Calculated properties

Sn2Ag (No. 139) / r²SCAN / interband part of Im ε(ω) at a photon energy of 3 eV 8.1 / interband part of Im ε(ω) at a photon energy of 5 eV 2.9
Pd4Sr3Ge4 (No. 71) / r²SCAN / interband part of Im ε(ω) at a photon energy of 0.5 eV 48 / interband part of Im ε(ω) at a photon energy of 0.75 eV 37 / interband part of Im ε(ω) at a photon energy of 1 eV 29 / interband part of Im ε(ω) at a photon energy of 1.25 eV 24 / interband part of Im ε(ω) at a photon energy of 1.5 eV 19 / interband part of Im ε(ω) at a photon energy of 2 eV 8.1
In2Ca2SrGe (No. 63) / r²SCAN / interband part of Im ε(ω) at a photon energy of 0.5 eV 11 / interband part of Im ε(ω) at a photon energy of 0.75 eV 11 / interband part of Im ε(ω) at a photon energy of 1 eV 13 / interband part of Im ε(ω) at a photon energy of 1.25 eV 13 / interband part of Im ε(ω) at a photon energy of 1.5 eV 16 / interband part of Im ε(ω) at a photon energy of 2 eV 19
CdNi4Th (No. 216) / r²SCAN / interband part of Im ε(ω) at a photon energy of 0.5 eV 63 / interband part of Im ε(ω) at a photon energy of 0.75 eV 80 / interband part of Im ε(ω) at a photon energy of 1 eV 41 / interband part of Im ε(ω) at a photon energy of 1.25 eV 39 / interband part of Im ε(ω) at a photon energy of 1.5 eV 32 / interband part of Im ε(ω) at a photon energy of 2 eV 19